Simulation summary

[GGA-PBE] hexagonal Ta6AsP5 [#189], uniaxial strain ∥ [0001]: +1%: density of states within about 0.4 eV of the Fermi level = 0.323 states/eV per atom
[GFN1-xTB (tight binding)] rhombohedral molybdenum tungsten sulfide MoW3S8 [#160], (0001) biaxial strain, ε∥ = -2.25%, ε⊥ = 0: energy relative to the unstrained cell = 13.09 meV/atom, mean in-plane stress, positive in tension = -5.739 GPa
[SevenNet-l3i5 (machine-learned potential)] Cu2RhCoAl4 [P4/mmm]: shear modulus (Hill average) = 27.37 GPa, Young's modulus (Hill average) = 77.51 GPa, elastic constant C11 = 159.8 GPa, elastic constant C12 = 157.7 GPa, elastic constant C13 = 133.6 GPa, elastic constant C33 = 222.3 GPa
[PET-OMat-S (machine-learned potential)] Sr2CoMoO6 [Fm-3m], at 2 GPa: volume = 12.5 Å³ per atom
[HSE06@PBE] aluminum nitride AlN, isolated sheet: calculated smallest direct gap = 4.882 eV
[PBE+D3(BJ)] WMoSSe3 [Pmn21]: volume = 19.2 Å³ per atom
[GGA-PBE] hexagonal yttrium silver silicide YAg3Si2 [#191]: density of states within about 0.2 eV of the Fermi level = 0.434 states/eV per atom
[r²SCAN] trigonal Ga3Te2S [#164]: density = 6.056 g/cm³, mean distance to the nearest neighbour = 2.788 Å, lattice constant a = 4.007 Å, lattice constant c = 9.790 Å, mean distance from the Ga site to its 6 nearest neighbours = 2.834 Å